With TASK, we obtain for an As monovacancy near the interface of Al2O3-capped, In-terminated InAs(001) (2.0 Å into the InAs from interface 1, the upper cation-terminated (001) face of InAs against Al2O3) (remark: one site in one model; shallow levels aren't counted; a nearby site is lower; a lower state of another sort isn't counted; includes a wider rearrangement of the stack; the defect moves or rebonds away from this site) a stable charge state q at E_F = E_V (InAs) of 3 e and an equilibrium charge state with E_F at the conduction band edge of InAs of 1 e.